First-principles data

Formula	System	Method	Remark	ΔE_ads (negative for stable adsorption) [eV]
Si2H6 adsorbed on Ru(0001) precovered with 3.1 Me-amd per nm²	1.59 nm² cell, Me-amd: N,N'-dimethylacetamidinate	r2SCAN+rVV10//rev-vdW-DF2	the same calculation in rev-vdW-DF2 missed its lab check on clean surfaces; an adsorbed state may be short-lived; only a state on top of the layer, and a chemisorbed one may have been missed; it may split as it lands	-0.37